formula; symmetry; case; functional; remark; result
CoRu₂Al₂; Imm2; -; PET-OMat-S (machine-learned potential); without LO-TO splitting; highest zone-center phonon frequency 373 cm-1
CoPt4; I4/mmm; -1.6% biaxial strain in the (001) plane; EAM (force field); -; volume 14.1 Å³/atom
CuMn2InTe4; I-42m; -; PBEsol+U; -; calculated smallest direct gap 1.123 eV
Be3Zn3S4Te2; P3m1; -1.5% biaxial strain in the (0001) plane; HSE06; -; "calculated smallest direct gap 2.329 eV; energy relative to the unstrained cell 4.602 meV/atom; mean in-plane stress, positive in tension -2.504 GPa"
MgCl₂; -; 2D sheet, +0.5% biaxial strain in its plane; LDA; -; lowest optical phonon at the zone centre (negative if imaginary) 159.9 cm⁻¹
Ti₂Co₃Al; P4/mmm; -; PBEsol; -; volume 12.3 Å³/atom
KLiMnO₂; C2/m; spins alternating (010) planes; PBEsol; -; "largest spin moment on one atom 3.920 μB; energy relative to the ferromagnetic start -2.24 meV per Mn atom"
BaLi₄As₂; R3̄m; on the lattice of BaLi4Sb2; r2SCAN+rVV10; -; calculated band gap 1.17 eV
delta-TaN; Fm3̄m; -; HSE06; -; "elastic constant C44 65.14 GPa; Poisson's ratio (Hill average) 0.340; longitudinal speed of sound in a polycrystal 5.937 km/s; transverse speed of sound in a polycrystal 2.924 km/s; elastic Debye temperature 446.3 K"
ZrP₂O₆F₂; P3̄m1; -; MS0; doubtful; hole mass (harmonic mean over directions) 2.244 m_e
Sr₂CoPd₃Ga₄; P4̄m2; -; MS-PBEl; -; calculated band gap 0.00 eV
Sr₄Hg₃Ga; Pmm2; -; r2SCAN+SOC; -; formation energy -0.58 eV/atom